According to r²SCAN+rVV10, the reaction Si2H6(g) → Si2H5* + H* (dissociative adsorption) at the two atoms of the upper terrace's last dimer (bare Si and bare Si) on clean stepped Si(001)-2×1 with rebonded SB steps (4.73 nm² cell) (remark: the steps were kept buckled, though a level form with spins is lower in some methods) has a Si-Si distance at the transition state (a bond that the reaction forms) of 2.91 Å, a H-Si distance at the transition state (a bond that the reaction forms) of 1.62 Å, a Si-H distance at the transition state (a bond that the reaction breaks) of 1.69 Å and a lower bound on the transition state's imaginary frequency of 106 cm-1.